First-principles data

| compound | symmetry | functional | remark | result |
|---|---|---|---|---|
| NaZr2SbTe2 | R-3m | DFT-r2SCAN | without LO-TO splitting | ω<sub>max</sub>(Γ) 211 cm^-1 |
| tetragonal ordered In<sub>0.25</sub>Ga<sub>0.25</sub>Al<sub>0.5</sub>Sb | P-4m2, No. 115 | SCAN | - | heat of formation -0.2 eV/atom |